{"compound": "a free-standing (111) film of 6 cation layers cut from monoclinic (P21/c) ZrO2", "system": "bare, doped with 1 Al for Zr and 1 interstitial H per 49 Å² cell, dopants in the outermost cation layer", "method": "r2SCAN+rVV10", "remark": "this method missed its lab check; includes a lasting rearrangement of the host", "segregation energy relative to the film center (negative = favorable) [eV per Al]": -0.956}